{"formula": "bismuth oxysulfide (Bi2O2S)", "sg": "Pnnm, #58", "xc": "DFT (r2SCAN)", "nearest-neighbour bond length d(Bi–O) [Å]": 2.21, "nearest-neighbour bond length d(Bi–S) [Å]": 3.00}
{"formula": "Cu3Ba2O4Cl2", "sg": "I4/mmm, #139", "xc": "DFT (r2SCAN)", "nearest-neighbour bond length d(Cu–O) [Å]": 1.92, "nearest-neighbour bond length d(Ba–O) [Å]": 2.77, "nearest-neighbour bond length d(Ba–Cl) [Å]": 3.17}
{"formula": "ordered Hf0.5Zr0.5O2", "sg": "P-4m2, #115", "xc": "DFT (r2SCAN)", "nearest-neighbour bond length d(Hf–O) [Å]": 2.06, "nearest-neighbour bond length d(Zr–O) [Å]": 2.07}
{"formula": "Magnéli phase Ti6O11", "xc": "r2SCAN+U", "nearest-neighbour bond length d(Ti–O) [Å]": 1.80}
{"formula": "MgHg2S3", "sg": "Cmc21", "xc": "r2SCAN+rVV10", "nearest-neighbour bond length d(Mg–S) [Å]": 2.44, "nearest-neighbour bond length d(Hg–S) [Å]": 2.55}
{"formula": "NiLi2Cl5", "sg": "Cmcm, #63", "xc": "r2SCAN+U+rVV10", "nearest-neighbour bond length d(Ni–Cl) [Å]": 2.21, "nearest-neighbour bond length d(Li–Cl) [Å]": 2.43}
{"formula": "V3NiO8", "sg": "P1, #1", "xc": "r2SCAN+U", "nearest-neighbour bond length d(V–O) [Å]": 1.61, "nearest-neighbour bond length d(Ni–O) [Å]": 1.95}
{"formula": "MoCrTe4", "sg": "P1, #1", "xc": "r2SCAN+rVV10", "nearest-neighbour bond length d(Mo–Te) [Å]": 2.61, "nearest-neighbour bond length d(Cr–Te) [Å]": 2.68}
{"formula": "ZnSr2TeO6", "sg": "C2/m, #12", "xc": "DFT (r2SCAN)", "nearest-neighbour bond length d(Te–O) [Å]": 1.93, "nearest-neighbour bond length d(Zn–O) [Å]": 2.08, "nearest-neighbour bond length d(Sr–O) [Å]": 2.53}
{"formula": "SrCr2O4", "sg": "Pmmn", "xc": "r2SCAN+U", "nearest-neighbour bond length d(Cr–O) [Å]": 1.96, "nearest-neighbour bond length d(Sr–O) [Å]": 2.41}
{"formula": "Zr2Te3", "sg": "R-3", "xc": "r2SCAN+rVV10", "nearest-neighbour bond length d(Zr–Te) [Å]": 2.90}
{"formula": "CdAg2GeTe2Se2", "sg": "C2, #5", "xc": "r2SCAN+rVV10", "nearest-neighbour bond length d(Ge–Se) [Å]": 2.39, "nearest-neighbour bond length d(Ag–Se) [Å]": 2.60, "nearest-neighbour bond length d(Ge–Te) [Å]": 2.61, "nearest-neighbour bond length d(Cd–Se) [Å]": 2.70}
{"formula": "Ga2Se5", "sg": "C2/m, #12", "xc": "r2SCAN+rVV10", "nearest-neighbour bond length d(Ga–Se) [Å]": 2.34, "Se–Se nearest-neighbor distance [Å]": 2.67}
{"formula": "AlCdCuS3", "sg": "Cm, #8", "xc": "DFT (r2SCAN)", "nearest-neighbour bond length d(Al–S) [Å]": 2.22, "nearest-neighbour bond length d(Cu–S) [Å]": 2.28, "nearest-neighbour bond length d(Cd–S) [Å]": 2.51}
{"formula": "Bi2Ba2O5", "sg": "P21/c, #14", "xc": "DFT (r2SCAN)", "nearest-neighbour bond length d(Bi–O) [Å]": 2.06, "nearest-neighbour bond length d(Ba–O) [Å]": 2.58}
{"formula": "PdRhSr6", "sg": "C2/m, #12", "xc": "r2SCAN+rVV10", "nearest-neighbour bond length d(Sr–Rh) [Å]": 2.93, "nearest-neighbour bond length d(Sr–Pd) [Å]": 3.01}